Calculated properties

formula	symmetry	system	functional	bulk density of states at the Fermi level [states/(eV atom)]
Al3Zr (zirconium trialuminide)	I4/mmm	D0₂₃ structure	r2SCAN	0.238